Computed values

(0 1 0) Hg3Zn2SeTe4 surface in Imm2, film 6.6 angstroms in thickness; PBEsol; surface energy σ 0.26 J m-2
TiTe4, (110) thin film, thickness ≈ 14 Å; HSE06; computed energy band gap 0.00 eV
Sc7SnGeTe2 in Cm; PBEsol; V/N 22.5 Å³ per atom
(1 1 0) ordered Mg0.2Zn0.8Rh surface in P4/mmm, film 8.5 angstroms in thickness; HSE06; work function 4.66 eV
Sc2FePt in Fm-3m; r2SCAN; electronic DOS in a window of about ±0.4 eV centered on the Fermi energy 0.413 states/eV per atom
TaW6, (10-10) thin film, t_film ≈ 10 Å, surface ∥ parent {541}_cubic, outermost W → Nb; HISS; electronic DOS in a window of about ±0.2 eV centered on the Fermi energy 0.509 states/eV per atom
Sc3Si5 in P1, neutral H interstitial, 32-atom cell, Si-rich; PET-OMAD-S (machine-learned potential); ΔE_f 0.20 eV
CoAs2O6 in P-31m, (10-11) surface, 9.1 Å film; PBEsol+DMFT (remark: not the ground state); largest screened d-shell local moment in the paramagnetic phase 2.941 μ_B; largest unscreened (instantaneous) d-shell local moment 2.954 μ_B